Computed values

[r2SCAN+rVV10] In(101) on LiF(110) (rock salt structure) (remark: this method failed a lab check: a work of adhesion's change between two substrates): W_sep = 0.35 J m⁻², adhesion energy W_ad (capped at twice the metal's surface energy) = 0.35 J m⁻², Young–Dupré contact angle = 109 deg
[r2SCAN+rVV10] P63/mmc MoTe2(0001) on F-43m BeS(111)B: W_sep = 0.33 J m⁻², minimum interfacial distance = 3.05 Å, interface dipole = -1.09 eV
[r2SCAN+rVV10] B (01-12) (R-3m) covered by Sr2Ge (100) (Pnma): W_sep = 2.01 J m⁻², minimum interfacial distance = 2.21 Å, interface dipole = -2.92 eV
[r2SCAN+rVV10] Na (110) on BaO (001) (rock salt type) (remark: this method failed a lab check: a work of adhesion's change between two substrates): W_sep = 0.29 J m⁻², adhesion energy W_ad (capped at twice the metal's surface energy) = 0.29 J m⁻², Young–Dupré contact angle = 85 deg
[r2SCAN+rVV10] HfGeTe4 (010) (Cmc2_1) covered by Co2MnGe (110) (Fm-3m) (remark: this method failed a lab check: work of separation): W_sep = 0.99 J m⁻²
[r2SCAN+rVV10] Bi2O3 (11-1) (P2_1/c) covered by TiTe2 (0001) (P-3m1) (remark: this method failed a lab check: work of separation): W_sep = 0.33 J m⁻²
[r2SCAN+rVV10] Pt3Sn (111) on Mo-terminated MoB2 (0001) (rhombohedral MoB2 type): W_sep = 4.17 J m⁻², Young–Dupré contact angle = 0 deg, interfacial separation = 2.33 Å
[r2SCAN+rVV10] ZrO2 (100) (Pca2_1) covered by Hf (10-10) (P6_3/mmc) (remark: this method failed a lab check: work of separation): W_sep = 2.56 J m⁻²
[r2SCAN+rVV10] ZnGeAs2 (100) (I-42d) covered by Ir4Si5 (001) (P2_1/m) (remark: this method failed a lab check: work of separation): W_sep = 1.93 J m⁻²
[r2SCAN+rVV10] CuZn (110) on Ta2C (01−12) (anti-CdI2 type): W_sep = 3.50 J m⁻², adhesion energy W_ad (capped at twice the metal's surface energy) = 3.23 J m⁻², Young–Dupré contact angle = 0 deg, interfacial separation = 1.82 Å
[r2SCAN+rVV10] P63mc PbI2(0001) [4H polytype] on C2/c LaNbO4(22-1): W_sep = 0.40 J m⁻², minimum interfacial distance = 2.22 Å, interface dipole = 0.15 eV
[r2SCAN+rVV10] In (101) on Si-terminated Mo5Si3 (110) (W5Si3 type): W_sep = 1.60 J m⁻², adhesion energy W_ad (capped at twice the metal's surface energy) = 1.03 J m⁻², Young–Dupré contact angle = 0 deg, interfacial separation = 2.04 Å
[r2SCAN+rVV10] CaF2 (111) (Fm-3m) covered by Ag3PS4 (010) (Pmn2_1): W_sep = 0.36 J m⁻², minimum interfacial distance = 2.60 Å, interface dipole = 0.45 eV
[r2SCAN+rVV10] CoAl(110) on AlN(11−20) (wurtzite structure) (remark: this method failed its lab check): W_sep = 2.00 J m⁻², adhesion energy W_ad (capped at twice the metal's surface energy) = 2.00 J m⁻², Young–Dupré contact angle = 105 deg
[r2SCAN+rVV10] BaF2 (110) (Fm-3m) covered by TiSe (10-10) (P6_3/mmc) (remark: this method failed a lab check: work of separation): W_sep = 0.20 J m⁻²
[r2SCAN+rVV10] MgSe2 (100) (Pa-3) covered by WSi2 (001) (I4/mmm) (remark: this method failed a lab check: work of separation): W_sep = 1.14 J m⁻²